DFT results

r²SCAN predicts that Ni<sub>4</sub>Pt<sub>15</sub>Cu (P4/mmm) has a volume of 14.3 Å³ per atom. r²SCAN predicts that Nb<sub>6</sub>Mo<sub>5</sub>Fe (Immm) has a nearest neighbours (Nb–Mo) of 2.74 Å and a nearest neighbours (Nb–Fe) of 2.76 Å. r²SCAN gives Cu10Te4S13 (Cm) a formation energy of -0.20 eV per atom. r2SCAN+rVV10 predicts that FrAuNpTe<sub>3</sub> (Cmcm) has an electrons per atom (filled shells, Au 5d) of 9.7, a band centre from the valence band top (filled shells, Au 5d) of -3.87 eV, an electrons per atom (filled shells, Np 6d) of 2.4, an electrons per atom (filled shells, Np 5f) of 4.1, a band centre from the valence band top (filled shells, Np 5f) of -0.98 eV and an electrons per atom (filled shells, Te 5s) of 1.7. r2SCAN+rVV10 predicts that Tl2PbHgO2 (P21/m) has a distance to the next valence band of 0.57 eV. r2SCAN+rVV10 predicts that Ba<sub>3</sub>Sn<sub>2</sub>P<sub>4</sub> (P2<sub>1</sub>/c) has a bulk over shear modulus of 1.70, a longitudinal sound speed of 4.08 km/s, a transverse sound speed of 2.34 km/s, a mean sound speed of 2.60 km/s, a Debye temperature of 247 K and a minimum lattice thermal conductivity of 0.50 W/(m K). r2SCAN+rVV10 predicts that KLiNpCl<sub>5</sub> (C2/c) has an electron mass (along c) of 46 m_e. r²SCAN gives Ba2InIrO6 (C2/m) a magnetisation of 0.16 T.